Q: What does DFT-HSE06 give for interstitial O in amorphous InGaZnO4 (cooled at 3 K/ps) (at a site where it rests at charge 0 as a peroxide ion, with O bonded to Ga at 1.93 Å, Ga at 1.94 Å, and O bonded to In at 2.25 Å, Zn at 2.38 Å) (remark: a learned potential made the glass; not checked against measurements, and a related check on crystals missed; a single hole may be bound too weakly; one site in one model)?
A: The E_CBM - E(0/-1) is 0.52 eV, the E_CBM - E(-1/-2) is 1.08 eV, the E(0/-1) - E_VBM is 2.03 eV and the E(-1/-2) - E_VBM is 1.47 eV.